According to DFT-r2SCAN, YHf2Ni9 intermetallic (C2/m) has a length of lattice vector a of 8.373 Å, a b-axis length of 4.834 Å and a cell parameter along the c axis of 8.323 Å.
At the DFT-PBEsol level, CrIr5 intermetallic (P-62m) shows a length of lattice vector a of 4.685 Å, a cell parameter along the c axis of 4.295 Å, a density of 20.61 g/cm^3, an average distance from each atom to its closest neighbor of 2.649 Å and a minimum interatomic distance of 2.642 Å.
According to DFT-r2SCAN, TaWMoCo9 (R3m) has a length of lattice vector a of 5.064 Å and a cell parameter along the c axis of 18.38 Å.
According to DFT-r2SCAN, Ni_Au in Mg2AuSn intermetallic (P4/mmm) (1 of 8 replaced) has a length of lattice vector a of 3.300 Å, a cell parameter along the c axis of 7.443 Å, an average of the 8 shortest interatomic distances from the doping site of 2.752 Å and a ΔV/V (per-atom volumes) of -1.769 %.
At the DFT-r2SCAN level, the zirconium titanium nitride Zr2TiN (Immm) shows a length of lattice vector a of 3.327 Å, a b-axis length of 4.083 Å and a cell parameter along the c axis of 9.967 Å.
At the DFT-r2SCAN level, Mo5RuAl2 intermetallic (P-4m2) shows a length of lattice vector a of 4.914 Å and a cell parameter along the c axis of 4.940 Å.
According to DFT-r2SCAN, Al_Si in niobium manganese silicide Nb2MnSi2 (P4/mbm) (1 of 12 replaced) (remark: not the ground state) has a length of lattice vector a of 6.518 Å, a cell parameter along the c axis of 3.560 Å, an average of the 9 shortest interatomic distances from the doping site of 2.617 Å and a ΔV/V (per-atom volumes) of 0.712 %.
At the DFT-r2SCAN level, Cu_Zn in zinc vanadium oxide ZnV2O4 (I41/amd) (1 of 4 replaced) (remark: not the ground state) shows a length of lattice vector a of 5.909 Å, a cell parameter along the c axis of 8.373 Å, an average of the 4 shortest interatomic distances from the doping site of 1.984 Å and a ΔV/V (per-atom volumes) of -0.484 %.
According to DFT-r2SCAN, Bi_Si in δ-FeAl3Si2 (Pbcn) (1 of 8 replaced) has a length of lattice vector a of 6.110 Å, a b-axis length of 6.106 Å, a cell parameter along the c axis of 9.592 Å, an average of the 9 shortest interatomic distances from the doping site of 2.826 Å and a ΔV/V (per-atom volumes) of 4.860 %.
At the DFT-HSE06 level, the calcium yttrium oxide CaY2O4 (Cmcm) shows a length of lattice vector a of 3.296 Å, a b-axis length of 10.97 Å and a cell parameter along the c axis of 10.88 Å.
At the DFT-r2SCAN level, Sb substituting for Cd (site 1 of 2) in MgCd3Se2Te2 (Cmm2) (1 in 12) shows a length of lattice vector a of 8.865 Å, a b-axis length of 9.086 Å, a cell parameter along the c axis of 6.291 Å, an average of the 4 shortest interatomic distances from the doping site of 2.972 Å and a ΔV/V (per-atom volumes) of 0.869 %.
At the DFT-r2SCAN level, Sr2Ag4ZnAl3 (P-4m2) shows a length of lattice vector a of 4.477 Å and a cell parameter along the c axis of 10.97 Å.
At the DFT-r2SCAN level, MgCd2S2Se (Cm) shows a length of lattice vector a of 7.222 Å, a b-axis length of 12.47 Å, a cell parameter along the c axis of 4.178 Å, a density of 4.244 g/cm^3, an average distance from each atom to its closest neighbor of 2.497 Å and an average distance from Se to its 4 nearest neighbors of 2.605 Å.
At the DFT-r2SCAN level, Ba_Sr (9-fold site) in strontium iridium indium silicide Sr2Ir2InSi (P4mm) (1 of 8 replaced) shows a length of lattice vector a of 4.356 Å, a cell parameter along the c axis of 7.793 Å, an average of the 9 shortest interatomic distances from the doping site of 3.501 Å and a ΔV/V (per-atom volumes) of 1.249 %.
At the DFT-r2SCAN level, Os2PO5 (I41/amd) shows a length of lattice vector a of 5.426 Å, a cell parameter along the c axis of 12.77 Å, a density of 8.682 g/cm^3, an average distance from each atom to its closest neighbor of 1.742 Å and an average distance from Os to its 6 nearest neighbors of 2.107 Å.
According to DFT-PBEsol, Fe substituting for V in VOF2 (Cc) (1 in 8) has a length of lattice vector a of 9.144 Å, a b-axis length of 5.300 Å, a cell parameter along the c axis of 5.300 Å, a mean shortest interatomic distance from the doping site of 1.772 Å and a ΔV/V (per-atom volumes) of 1.176 %.